First-principles data

According to r2SCAN, KCd2F5 [Immm] has a calculated min. direct gap of 4.275 eV.
According to r²SCAN0, orthorhombic Hf3Pt2NiSi3 [Imm2] has a calculated min. direct gap of 2.129 eV.